Calculated properties

compound; symmetry; method; formation energy [eV/atom]
SnGa₄Ba₄Se₁₂; P-42₁c; BLYP; -1.21